First-principles data

| formula | space group | system | functional | calculated energy band gap [eV] | measured |
|---|---|---|---|---|---|
| rock-salt GaN | Fm-3m | - | DD-r²SCANH | 2.1 | GaN (phase not stated): band gap 3.4 eV (direct, approximate) |
| Pt7Ga | Fm-3m | - | HSE06 | 0.0 | - |
| K2CdThTe4 | P2/m | - | PBEsol | 0.9 | - |
| AlCu | P4mm | - | HSEsol+SOC | 0.0 | AlCu (body-centered orthorhombic): band gap 0 eV (metallic, no gap) |
| ZnHOF | R3m | started as R3m | HSE06 | 5.2 | ZnHOF (Pna21): optical gap 3.6 eV (298 K, direct transition assumed, UV-Vis Tauc plot) |
| GaBNP | P3m1 | -3.6% equibiaxial strain in (0001), other strain components zero | PBE0@PBE | 2.1 | - |
| aluminium arsenide (AlAs) | P42/mnm | ε_[110] = -2.4%, uniaxial | M11 | 6.0 | unstrained AlAs (F-43m): band gap 2.16 eV (298 K) |
| Ti5S2Se6Te2 | P3m1 | +1% biaxial strain parallel to (0001) | r²SCAN+SOC | 0.0 | - |
| TiZrGe2O8 | I-4 | - | B1WC | 4.2 | - |
| CaH4O2BrCl | Imm2 | - | HSE06 | 6.1 | - |
| RhMo2Nb3 | P4/mmm | - | BEEF-vdW | 0.0 | - |
| Tl2H2I3Br | Fmm2 | +1% biaxial strain parallel to (001) | PBEsol | 1.8 | - |